Pd2Se3 [R-3m] (at a pressure of 3 GPa) was studied in r2SCAN+rVV10, where its relative volume variation equals -3.259 %.
Fe4CoAl2 [R-3m] (at 4 GPa) was studied in DFT-PBEsol, where its relative volume variation equals -2.125 %.
Cd3Be5S4Se4 [P3m1] (at 12 GPa) was studied in hybrid DFT (HSE06), where its relative volume variation equals -12.79 %.
Within rev-vdW-DF2, MgSn5O6 [P4mm] (at 4.5 GPa) is found to have a relative volume variation of -11.70 %.
Pt4S [P-421c] (at a pressure of 10 GPa) was studied in DFT (r2SCAN), where its relative volume variation equals -4.301 %.
Within DFT (r2SCAN), La2Cr2CSi2 [I4/mmm] (at a pressure of 6 GPa) is found to have a relative volume variation of -9.407 %.
Within DFT (r2SCAN), Sn3SeTe2 [I4/mmm] (at 4 GPa) is found to have a relative volume variation of -7.030 %.
Within DFT-PBEsol, Fe4Co3 [I4/mmm] (at 8 GPa) is found to have a relative volume variation of -3.379 %.
RuCoSi4 [R-3m] (at a pressure of 20 GPa) was studied in DFT (r2SCAN), where its relative volume variation equals -8.222 %.
In5Ga3Te4Se4 [P3m1] (at 6 GPa) was studied in HSE06+D3, where its relative volume variation equals -14.87 %.
Within DFT (r2SCAN), LaFeCN [P4/nmm] (at 10 GPa) is found to have a relative volume variation of -4.566 %.
Within r2SCAN+D3(BJ), C16H6F4N2O2 [P21/c] (at 2 GPa) is found to have a relative volume variation of -8.749 %.
Within DFT (r2SCAN), V2CrMo3Mn6 [I4mm] (at a pressure of 1.5 GPa) is found to have a relative volume variation of -0.532 %.
Y2IrPd3 [R-3m] (at 8 GPa) was studied in DFT (r2SCAN), where its relative volume variation equals -4.660 %.
Hf3In2 [R-3m] (at 0.5 GPa) was studied in DFT (r2SCAN), where its relative volume variation equals -0.439 %.
Within DFT (r2SCAN), ordered CdS0.6Se0.2Te0.2 [R3m] (at a pressure of 4 GPa) is found to have a relative volume variation of -4.807 %.
Within DFT (r2SCAN), Si5CSn4 [R3m] (at a pressure of 6 GPa) is found to have a relative volume variation of -6.685 %.
Sc5P4S [I4/mmm] (at a pressure of 9 GPa) was studied in DFT (r2SCAN), where its relative volume variation equals -7.277 %.
Sr3Rh7Cu2 [R-3m] (at a pressure of 2.5 GPa) was studied in DFT (r2SCAN), where its relative volume variation equals -1.844 %.
FePt3Pd12 [P4/mmm] (at a pressure of 10 GPa) was studied in DFT-PBEsol, where its relative volume variation equals -4.018 %.
NbMo7 [P4/mmm] (at 5 GPa) was studied in DFT (r2SCAN), where its relative volume variation equals -1.830 %.
Within rev-vdW-DF2, MoReS3Se [P3m1] (at 2 GPa) is found to have a relative volume variation of -4.116 %.
PbPr2Sc2O7 [I4/mmm] (at a pressure of 4 GPa) was studied in DFT-PBEsol, where its relative volume variation equals -2.546 %.
Within r2SCAN+rVV10, Ge3Sc2Se3Te3 [R3m] (at a pressure of 1 GPa) is found to have a relative volume variation of -3.007 %.
Within DFT (r2SCAN), ordered Sn0.5Ge0.5S0.25Se0.75 [I4/mmm] (at a pressure of 1 GPa) is found to have a relative volume variation of -1.585 %.
Pt2ZnGe2 [P-3m1] (at a pressure of 6 GPa) was studied in DFT (r2SCAN), where its relative volume variation equals -3.849 %.
BaAu2AlSn [P4/nmm] (at a pressure of 1.5 GPa) was studied in DFT (r2SCAN), where its relative volume variation equals -2.066 %.
Within DFT (r2SCAN), Hf6VSb2 [P-62m] (at a pressure of 1.5 GPa) is found to have a relative volume variation of -1.198 %.
Within r2SCAN+D3(BJ), TaWSSe3 [P-3m1] (at a pressure of 4 GPa) is found to have a relative volume variation of -6.573 %.
Within HSE06+D3, C3H12AlN [R3m] (at a pressure of 3 GPa) is found to have a relative volume variation of -16.54 %.
MgSn3O4 [P4mm] (at a pressure of 0.5 GPa) was studied in r2SCAN+D3(BJ), where its relative volume variation equals -2.006 %.
Al5Ga2P6As [R3m] (at 3 GPa) was studied in hybrid DFT (HSE06), where its relative volume variation equals -3.147 %.